Computed values

Task: estimate the r2SCAN+rVV10 result for tetragonal GeInLiSe4 (I-4).
Answer: modulus of rigidity 12 GPa and E 32 GPa

Task: estimate the r2SCAN+rVV10 result for UB6O12 (R-3).
Answer: modulus of rigidity 17 GPa and E 37 GPa

Q: What does r2SCAN+rVV10 give for monoclinic As7Se18Tb19 (Cm)?
A: The formation energy per atom is -2.1 eV atom⁻¹.

Task: estimate the DFT (r2SCAN) result for the (010) surface of Mn3Pt7Au2 (C2221).
Answer: E_vac − EF 5.1 eV

Q: What does hybrid DFT (HSE06) give for MgGa2Te4 (R-3m)?
A: The theoretical VBM–CBM gap is 0.6 eV.

Q: What does DFT (PBEsol) give for rhombohedral CaNaNbO6Ti (R3)?
A: The atomic volume is 12 A^3/atom.

Task: estimate the r2SCAN+rVV10 result for trigonal H2O6P2U (P-3m1).
Answer: total magnetic moment per atom 0.0 Bohr magnetons per atom

Q: What does DFT (r2SCAN) give for the (11-3) facet of monoclinic Ga4Mn3 (C2/m)?
A: The surface energy is 1.1 J/m^2.

Task: estimate the RPBE result for the (111) facet of cubic BIr3Yb (Pm-3m).
Answer: DFT (RPBE) adsorption energy for N* -0.74 eV

Q: What does DD-r2SCANH with spin-orbit coupling give for cubic Bi4O12Si3 (I-43d)?
A: The DD-r²SCANH direct–fundamental gap difference Eg,dir − Eg is 0.07 eV.

Task: estimate the DFT (r2SCAN) result for the (01-12) surface of Ba2Mg2Pd3Ag12 (R-3m).
Answer: E_vac − EF 3.6 eV

Q: What does r2SCANh give for Cu24PaAs7S32 (P-42m)?
A: The mass density is 4.67 g/cm^3 and the E_hull (compound itself excluded from the hull) is 24 meV atom⁻¹.

Q: What does DFT (r2SCAN) give for orthorhombic C2MoN2NbZr4 (Pmma)?
A: The formation energy per atom is -1.2 eV atom⁻¹.

Q: What does r2SCAN+U, at the ground state's structure give for triclinic AlBr6Y (P-1)?
A: The predicted Ce³⁺ 5d level position below the host CBM is 0.92 eV.

Q: What does DFT (r2SCAN) give for the (010) facet of orthorhombic PbPt3Sb2 (Cmcm)?
A: The E_vac − EF is 4.7 eV.

Task: estimate the DFT (r2SCAN) result for cubic MgPt2Sc (Fm-3m).
Answer: atomic volume 17 A^3/atom

Task: estimate the DFT (r2SCAN) result for tetragonal Hf2Si2Ti (P4/mbm).
Answer: formation energy per atom -0.8 eV atom⁻¹

Q: What does RPBE give for the (01-12) facet of trigonal N3SmZr2 (P-3m1) (slab: large)?
A: The DFT (RPBE) adsorption energy for H* is -0.26 eV.

Task: estimate the DFT (r2SCAN) result for the (11-20) surface of V9Mn8Fe2 (R-3m).
Answer: E_vac − EF 4.5 eV

Task: estimate the DFT (r2SCAN) result for pyrite N2Re.
Answer: largest atomic magnetic moment 1.51 μB, saturation magnetic polarisation Js 0.00 T and ferromagnetic stabilization energy relative to the lowest competing magnetic order -21.4 meV per magnetic atom

Q: What does DFT (r2SCAN) give for rhombohedral BiS3Sc (R3c)?
A: The atomic volume is 24 A^3/atom.

Q: What does DFT (r2SCAN) give for orthorhombic GePt (C2221)?
A: The total magnetic moment per atom is 0.0 Bohr magnetons per atom.

Task: estimate the the study of a defect (r2SCAN+rVV10, against HSE06's band edges) result for an interstitial H atom in monoclinic Be7HgTe8 (Pm).
Answer: defect formation energy at mid-gap under the most favorable growth conditions 1.26 eV

Q: What does DFT (r2SCAN) give for tetragonal B16Mo19Si5 (P-4m2)?
A: The total magnetic moment per atom is 0.0 Bohr magnetons per atom.

Q: What does HSE06, as a correction to r2SCAN+rVV10 give for the (11-1) facet of monoclinic ordered CuBSe0.5S1.5 (C2)?
A: The IP_HSE06 is 5.71 eV and the EA (HSE06) is 3.18 eV.

Q: What does DFT (r2SCAN) give for cubic CoMgOsTa (F-43m) (remark: with spin-orbit coupling)?
A: The E_hull (compound itself excluded from the hull) is 51 meV atom⁻¹.

Q: What does DFT (r2SCAN) give for triclinic Bi4O18Ti9 (P-1)?
A: The E_hull (compound itself excluded from the hull) is 83 meV atom⁻¹ and the N(EF) is 0.20 per eV per atom.

Q: What does r2SCAN+rVV10 give for trigonal ordered Rb0.5Na0.5Tl3Sr6O8 (P3m1)?
A: The atomic volume is 19 A^3/atom.

Q: What does DFT (r2SCAN) give for Tl2Sc3Ta8C4S14 (P-3)?
A: The bulk modulus is 30 GPa.

Task: estimate the DFT (PBEsol) result for Ba2IrTaO6 (Fm-3m).
Answer: modulus of rigidity 93 GPa and E 241 GPa

Task: estimate the DFT (r2SCAN) result for the (100) surface of TbFe4P12 (Im-3) (no spin).
Answer: surface energy 1.4 J/m^2

Task: estimate the DFT (r2SCAN) result for hexagonal MgN18Si16SnTi36 (P-6m2).
Answer: mass density 4.77 g/cm^3, E_hull (compound itself excluded from the hull) 78 meV atom⁻¹, cohesive energy (E_coh) 5.93 eV atom⁻¹ and N(EF) 0.35 per eV per atom